Calculations on Ta$_{4}$GaIn$_{3}$O$_{16}$ in C2, No. 5 (using the In$_{3}$GaV$_{4}$O$_{16}$ cell parameters) with PBEsol yield a reciprocal of the direction-averaged inverse hole effective mass of 2.461 m0.

Calculations on C18H16S2 in P21/c (at 1.5 GPa) with PBEsol+D3 (remark: doubtful) yield a reciprocal of the direction-averaged inverse hole effective mass of 3.164 m0.

With PBEsol+D4, we obtain for C$_{3}$H$_{3}$BrO$_{2}$ in Cmc2$_{1}$, No. 36 (P = 2 GPa) (remark: doubtful) a reciprocal of the direction-averaged inverse hole effective mass of 3.139 m0.

Calculations on BiCaO$_{3}$ in R$\bar{3}$, No. 148 with r2SCAN yield a reciprocal of the direction-averaged inverse hole effective mass of 1.345 m0 and a median photon energy hν for optical transitions of 5.255 eV.

With r2SCAN, we obtain for NiCaCl$_{6}$ in R$\bar{3}$, No. 148 (remark: doubtful: two programs disagree under PBEsol) a reciprocal of the direction-averaged inverse hole effective mass of 7.518 m0 and an isotropic Poisson ratio (VRH) of 0.308.

Calculations on Ni$_{2}$PtPdHf$_{4}$Si$_{4}$ in Pm, No. 6 with r2SCAN yield a reciprocal of the direction-averaged inverse hole effective mass of 0.624 m0.

Calculations on As4Te3S3 in Cm (+1.2% biaxial strain in the (001) plane) with r2SCAN+D4 yield a reciprocal of the direction-averaged inverse hole effective mass of 0.715 m0.

With AM05, we obtain for PdLa$_{2}$BaO$_{5}$ in P4/mbm, No. 127 (remark: doubtful) a reciprocal of the direction-averaged inverse hole effective mass of 3.575 m0.